First-principles data

- Mg2 O4 Si1 [P-3m1], hydrogen substituting for oxygen (site 1 of 2), 1 in 24: HISS theoretical widest gap near the Fermi level 4.141 eV, theoretical gap between filled and empty levels 3.001 eV, net spin moment of the cell 1 μB, largest spin moment on one atom 0.156 μB [observed: undoped Mg2 O4 Si1 (forsterite, Pnma): band gap = 8.8 eV]
- γ-TiAl, ruthenium substituting for titanium, 6.25% Ru: HSE density of states within about 0.4 eV of the Fermi level 0.557 states/eV per atom
- In3 Yb1, (111)-cut slab, about 8 Å thick: r²SCAN (remark: doubtful) density of states within about 0.2 eV of the Fermi level 1.211 states/eV per atom
- Ca2 Ge3 Mg1 Zn4 [P-4m2]: GAM density of states within about 0.4 eV of the Fermi level 0.249 states/eV per atom
- In4 P3 Sb1 [Amm2], arsenic substituting for antimony, 1 in 4: LDA (remark: doubtful: it includes the strain energy of another functional's geometry) substitution energy -0.44 eV
- Cd3 Hg1 S2 Se2 [R3m]: Stillinger-Weber (force field) elastic constant C44 29.07 GPa, Poisson's ratio (Hill average) 0.271, longitudinal speed of sound in a polycrystal 4.106 km/s, transverse speed of sound in a polycrystal 2.301 km/s, elastic Debye temperature 256.4 K
- Ni2 Pd9 Te1 [P4/mmm], platinum substituting for palladium (site 2 of 4), 1 in 18: r2SCAN+rVV10 (remark: doubtful: the cells may be in different spin or electronic states, so their differences needn't come from the stated change) density of states within about 0.4 eV of the Fermi level 0.947 states/eV per atom, spin polarisation near the Fermi level -31.45 %, net spin moment of the cell 8.419 μB, largest spin moment on one atom 1.168 μB
- Fr1 O2 Y1(11-20) [P6_3/mmc], 8.9 Å film: GGA-PBEsol surface energy 0.63 J/m²
- In2 Se4 Zn1, lithium substituting for zinc in a sheet, 1 in 4: r²SCAN substitution energy 0.50 eV
- Cu1 O4 Sr1 [P-1]: GGA-PBEsol (remark: doubtful) hole mass (harmonic mean over directions) 3.032 m_e
- C2 In1 Sn1 Ti4 [P-6m2], aluminum substituting for indium, 1 in 4: HSE density of states within about 0.4 eV of the Fermi level 0.314 states/eV per atom
- LaScO3 [P21/m], (001) surface, 6.4 Å film: LDA ionization potential 5.55 eV